Simulation summary

At the r2SCAN + a Boltzmann size-effect model level, Li2PtIn in F-43m (monocrystalline, zero surface specularity, mean over crystallographic orientations) (remark: not checked against measurements; its bulk resistivity comes from a calculation that missed its lab check) shows a thin-film resistivity at 295 K and 5 nm thickness of 17.7 μΩ-cm, a thin-film resistivity at 295 K and 10 nm thickness of 13.3 μΩ-cm, a thin-film resistivity at 295 K and 20 nm thickness of 11.0 μΩ-cm and a thin-film resistivity at 295 K and 50 nm thickness of 9.63 μΩ-cm. At the r2SCAN + a Boltzmann size-effect model level, ZrSi2-type hafnium disilicide ((111) surface orientation, [10-1] transport direction, no grain boundaries, purely diffuse surface scattering) (remark: not checked against measurements; its bulk resistivity comes from a calculation that missed its lab check) shows a thin-film resistivity at 295 K and 5 nm thickness of 29.6 μΩ-cm, a thin-film resistivity at 295 K and 10 nm thickness of 21.5 μΩ-cm and a thin-film resistivity at 295 K and 20 nm thickness of 17.1 μΩ-cm. At the r2SCAN + a Boltzmann size-effect model level, AuAl in P2_1/m ((010) surface orientation, [100] transport direction, no grain boundaries, purely diffuse surface scattering) (remark: not checked against measurements; its bulk resistivity comes from a calculation that missed its lab check) shows a thin-film resistivity at 295 K and 5 nm thickness of 29.7 μΩ-cm, a thin-film resistivity at 295 K and 10 nm thickness of 24.4 μΩ-cm and a thin-film resistivity at 295 K and 20 nm thickness of 21.5 μΩ-cm. At the RPBE + a Boltzmann size-effect model level, PdCd in P4/mmm (monocrystalline, zero surface specularity, mean over crystallographic orientations) (remark: not checked against measurements; its bulk resistivity comes from a calculation that missed its lab check) shows a thin-film resistivity at 295 K and 5 nm thickness of 15.8 μΩ-cm, a thin-film resistivity at 295 K and 10 nm thickness of 10.4 μΩ-cm, a thin-film resistivity at 295 K and 20 nm thickness of 7.39 μΩ-cm and a thin-film resistivity at 295 K and 50 nm thickness of 5.39 μΩ-cm.